Q: What does Ziman's formula (on r2SCAN's electron-phonon coupling, with PBEsol's spin-orbit correction) give for hexagonal Hf3CaN4 [P6_3/mmc]?
A: The rise of the phonon-limited resistivity with temperature at 300 K in r2SCAN, with any correction for spin-orbit coupling is 0.413 % per K.

Task: estimate the Ziman's formula (on r2SCAN's electron-phonon coupling, with PBEsol's spin-orbit correction) result for La2HfPd9 [P4/mmm].
Answer: rise of the phonon-limited resistivity with temperature at 300 K in r2SCAN, with any correction for spin-orbit coupling 0.349 % per K

Task: estimate the Ziman's formula (on r2SCAN's electron-phonon coupling, with PBEsol's spin-orbit correction) result for insizwaite (Bi2Pt).
Answer: rise of the phonon-limited resistivity with temperature at 300 K in r2SCAN, with any correction for spin-orbit coupling 0.343 % per K

Task: estimate the Ziman's formula (on r2SCAN's electron-phonon coupling, with PBEsol's spin-orbit correction) result for cubic Pt7Sb [Fm-3m].
Answer: rise of the phonon-limited resistivity with temperature at 300 K in r2SCAN, with any correction for spin-orbit coupling 0.342 % per K